Relaxed structures from a DFT study of these cases:
- Ga in place of one Si atom in the top plane of the Ni/Si-terminated NiSi(010) surface; axes b < a < c
- Ga in place of one Si atom 1.6 Å below the Ni/Si-terminated NiSi(010) surface; axes b < a < c
- Ga in place of one Si atom 3.3 Å below the Ni/Si-terminated NiSi(010) surface; axes b < a < c
- Ga in place of one Si atom 5.0 Å below the Ni/Si-terminated NiSi(010) surface; axes b < a < c

They can include metastable forms, forms that only their symmetry keeps from distorting, and reference structures, such as a clean host or a free molecule. Many lattices were held, and may come from another functional. Learned potentials proposed many of the starting structures, and made any amorphous part.

A slab (1 Ga, 28 Ni and 27 Si atoms), relaxed in rev-vdW-DF2 with the first 16 atoms held:
56
Lattice="7.6088 0 0 -0.6272 7.5829 0 0 0 23.6" pbc="T T F"
Ni 6.301 1.15 5.5
Ni 0.941 2.583 5.5
Si 3.208 2.787 5.5
Si 6.317 3.427 5.5
Ni 2.183 4.942 5.5
Ni 4.431 6.374 5.5
Si 6.699 6.578 5.5
Si 2.199 7.218 5.5
Si 4.782 0.365 7.181
Si 0.283 1.005 7.181
Ni 2.55 1.209 7.181
Ni 4.799 2.641 7.181
Si 0.664 4.156 7.181
Si 3.774 4.796 7.181
Ni 6.041 5 7.181
Ni 0.681 6.433 7.181
Si 3.194 2.792 8.833
Si 6.322 3.414 8.835
Si 6.688 6.583 8.837
Si 2.205 7.205 8.836
Ni 6.292 1.14 8.869
Ni 0.93 2.572 8.871
Ni 2.172 4.933 8.873
Ni 4.425 6.364 8.869
Si 4.765 0.367 10.521
Si 0.285 0.981 10.524
Ni 2.555 1.21 10.511
Ni 4.797 2.644 10.511
Si 0.639 4.16 10.52
Si 3.786 4.773 10.516
Ni 6.049 5.001 10.519
Ni 0.679 6.441 10.52
Ni 2.182 4.929 12.146
Ni 6.287 1.139 12.177
Ni 0.93 2.572 12.166
Si 3.195 2.789 12.197
Si 6.313 3.406 12.193
Ni 4.425 6.369 12.175
Si 6.687 6.587 12.209
Si 2.215 7.211 12.189
Si 0.649 4.173 13.845
Ni 6.035 4.982 13.814
Ni 0.703 6.44 13.804
Si 4.781 0.367 13.887
Si 0.286 0.987 13.867
Ni 2.552 1.197 13.852
Ni 4.777 2.646 13.858
Si 3.769 4.807 13.862
Ni 6.273 1.16 15.402
Ni 0.904 2.563 15.391
Ni 2.133 4.919 15.399
Ni 4.358 6.354 15.429
Si 3.157 2.865 15.484
Si 6.373 3.433 15.493
Si 2.236 7.184 15.499
Ga 6.743 6.573 15.686

A slab (1 Ga, 28 Ni and 27 Si atoms), relaxed in rev-vdW-DF2 with the first 16 atoms held:
56
Lattice="7.6088 0 0 -0.6272 7.5829 0 0 0 23.6" pbc="T T F"
Ni 6.301 1.15 5.5
Ni 0.941 2.583 5.5
Si 3.208 2.787 5.5
Si 6.317 3.427 5.5
Ni 2.183 4.942 5.5
Ni 4.431 6.374 5.5
Si 6.699 6.578 5.5
Si 2.199 7.218 5.5
Si 4.782 0.365 7.181
Si 0.283 1.005 7.181
Ni 2.55 1.209 7.181
Ni 4.799 2.641 7.181
Si 0.664 4.156 7.181
Si 3.774 4.796 7.181
Ni 6.041 5 7.181
Ni 0.681 6.433 7.181
Si 3.197 2.787 8.835
Si 6.324 3.41 8.831
Si 6.689 6.584 8.837
Si 2.202 7.208 8.838
Ni 6.291 1.139 8.876
Ni 0.936 2.573 8.866
Ni 2.171 4.933 8.865
Ni 4.421 6.365 8.88
Si 4.752 0.372 10.529
Si 0.311 0.986 10.506
Ni 2.562 1.215 10.523
Ni 4.795 2.648 10.523
Si 0.64 4.163 10.518
Si 3.77 4.747 10.506
Ni 6.05 4.993 10.499
Ni 0.684 6.442 10.524
Ni 6.324 1.169 12.107
Ni 4.419 6.313 12.089
Ni 0.934 2.591 12.173
Si 3.2 2.77 12.237
Si 6.31 3.433 12.205
Ni 2.169 4.929 12.171
Si 6.673 6.596 12.193
Si 2.2 7.209 12.218
Ga 4.861 0.339 13.88
Si 0.237 1.04 13.88
Ni 2.507 1.19 13.894
Ni 4.795 2.704 13.885
Si 0.644 4.177 13.865
Si 3.776 4.837 13.864
Ni 6.038 5.023 13.859
Ni 0.644 6.453 13.877
Ni 0.901 2.596 15.426
Ni 2.148 4.911 15.413
Ni 6.326 1.175 15.526
Si 3.157 2.857 15.47
Si 6.371 3.454 15.54
Ni 4.403 6.258 15.541
Si 6.635 6.671 15.519
Si 2.282 7.164 15.489

A slab (1 Ga, 28 Ni and 27 Si atoms), relaxed in rev-vdW-DF2 with the first 16 atoms held:
56
Lattice="7.6088 0 0 -0.6272 7.5829 0 0 0 23.6" pbc="T T F"
Ni 6.301 1.15 5.5
Ni 0.941 2.583 5.5
Si 3.208 2.787 5.5
Si 6.317 3.427 5.5
Ni 2.183 4.942 5.5
Ni 4.431 6.374 5.5
Si 6.699 6.578 5.5
Si 2.199 7.218 5.5
Si 4.782 0.365 7.181
Si 0.283 1.005 7.181
Ni 2.55 1.209 7.181
Ni 4.799 2.641 7.181
Si 0.664 4.156 7.181
Si 3.774 4.796 7.181
Ni 6.041 5 7.181
Ni 0.681 6.433 7.181
Si 3.194 2.793 8.842
Si 6.341 3.42 8.824
Si 6.683 6.584 8.834
Si 2.203 7.194 8.826
Ni 6.295 1.137 8.858
Ni 0.931 2.576 8.879
Ni 2.17 4.929 8.875
Ni 4.42 6.362 8.878
Si 4.746 0.385 10.518
Si 0.272 0.984 10.525
Ni 2.537 1.179 10.471
Ni 4.844 2.658 10.452
Si 0.653 4.16 10.546
Si 3.78 4.774 10.532
Ni 6.05 5.005 10.517
Ni 0.663 6.44 10.52
Ni 6.271 1.14 12.179
Ni 0.87 2.563 12.177
Ga 3.222 2.734 12.23
Si 6.279 3.416 12.212
Ni 2.168 4.987 12.177
Ni 4.411 6.387 12.179
Si 6.676 6.575 12.21
Si 2.178 7.249 12.216
Si 0.669 4.155 13.849
Si 4.785 0.389 13.907
Si 0.27 1.002 13.882
Si 3.78 4.811 13.876
Ni 6.053 4.995 13.882
Ni 0.649 6.43 13.871
Ni 2.536 1.153 13.953
Ni 4.851 2.661 13.979
Ni 0.92 2.562 15.42
Ni 2.144 4.907 15.422
Ni 4.412 6.349 15.435
Ni 6.303 1.119 15.465
Si 3.16 2.863 15.485
Si 6.426 3.415 15.549
Si 6.669 6.636 15.533
Si 2.266 7.149 15.532

A slab (1 Ga, 28 Ni and 27 Si atoms), relaxed in rev-vdW-DF2 with the first 16 atoms held:
56
Lattice="7.6088 0 0 -0.6272 7.5829 0 0 0 23.6" pbc="T T F"
Ni 6.301 1.15 5.5
Ni 0.941 2.583 5.5
Si 3.208 2.787 5.5
Si 6.317 3.427 5.5
Ni 2.183 4.942 5.5
Ni 4.431 6.374 5.5
Si 6.699 6.578 5.5
Si 2.199 7.218 5.5
Si 4.782 0.365 7.181
Si 0.283 1.005 7.181
Ni 2.55 1.209 7.181
Ni 4.799 2.641 7.181
Si 0.664 4.156 7.181
Si 3.774 4.796 7.181
Ni 6.041 5 7.181
Ni 0.681 6.433 7.181
Ni 0.926 2.532 8.815
Si 3.183 2.801 8.837
Si 6.315 3.417 8.846
Ni 2.199 4.955 8.831
Si 2.198 7.223 8.845
Ni 6.287 1.14 8.877
Ni 4.421 6.382 8.878
Si 6.689 6.573 8.859
Si 4.765 0.381 10.536
Si 0.284 1.025 10.54
Ni 2.558 1.232 10.536
Ni 4.778 2.661 10.537
Ga 0.686 4.149 10.548
Si 3.737 4.798 10.541
Ni 5.992 5.006 10.531
Ni 0.682 6.509 10.533
Ni 6.286 1.141 12.199
Si 3.181 2.797 12.239
Si 6.31 3.42 12.223
Ni 4.423 6.387 12.194
Si 6.689 6.572 12.2
Si 2.198 7.231 12.226
Ni 0.926 2.524 12.277
Ni 2.208 4.962 12.257
Si 4.786 0.371 13.903
Si 0.276 0.978 13.914
Ni 2.557 1.189 13.913
Ni 4.789 2.648 13.888
Si 0.657 4.17 13.885
Si 3.798 4.81 13.911
Ni 6.049 5.002 13.89
Ni 0.663 6.44 13.883
Ni 0.915 2.561 15.424
Ni 2.157 4.92 15.434
Ni 6.274 1.125 15.458
Si 3.164 2.861 15.515
Si 6.389 3.397 15.52
Ni 4.416 6.358 15.46
Si 2.273 7.179 15.532
Si 6.671 6.641 15.553
